ThCr2Si2-type Co2LaP2 / r2SCAN / E_f: -1.01 eV atom⁻¹
silver palladium selenide AgPd2Se3 in P-3m1 / r2SCAN (remark: without scattering by electrons) / κ_ph,a (300 K, r2SCAN BTE): 1.42 W/m·K / r2SCAN lattice thermal conductivity κ_L in the b direction at 300 K from the phonon Boltzmann equation: 1.42 W/m·K / c-axis lattice thermal conductivity at 300 K from the Boltzmann transport equation with r2SCAN: 0.66 W/m·K / isotopically pure average lattice thermal conductivity at 300 K (r2SCAN, BTE): 1.19 W/m·K / lattice thermal conductivity along the most conductive direction at 300 K (BTE, r2SCAN): 1.42 W/m·K
Cu2MnSn in Fm-3m / r2SCAN / net magnetic moment μ: 1.03 Bohr magnetons per atom; vs measured: saturation moment per atom 1.02 μB
B19 WIr in Pmma, wavelength: 555, thickness: 200 / PBEsol, from the optical spectrum / free-carrier plasma frequency ω_p: 6.68 eV
CdSe2Te in P2_1, no spin / HSE06+D3 / average volume per atom: 30.1 Å³ per atom
neodymium aluminum germanide Nd3AlGe3 in Cmcm, spin-orbit: if heavy / r2SCAN / r2SCAN resistivity of a square wire of width 8 nm at 300 K, including any spin-orbit correction: 105.5 μΩ-cm
Cu6TaNbS8 in P-4m2 / Boltzmann equation in r2SCAN / Wigner coherence term as a fraction of the total lattice thermal conductivity at 300 K (r2SCAN, Boltzmann transport): 2.79 % / lattice thermal conductivity anisotropy ratio κ_max/κ_min at 300 K (BTE, r2SCAN): 1.03 / lattice thermal conductivity along the least conductive direction at 300 K (BTE, r2SCAN): 4.03 W/m·K / mean relative phonon linewidth at 300 K (r2SCAN): 2.3 % / Tr(κ_L)/3 (r2SCAN, T = 300 K): 4.07 W/m·K
iron oxide FeO in Immm / r2SCAN+U (remark: with a line 90% as strong at 317 cm⁻¹) / ν (strongest IR line): 345 cm⁻¹